1. Ga1 Sn2 V2 (Cmce): DFT (r2SCAN) formation enthalpy -0.12 eV per atom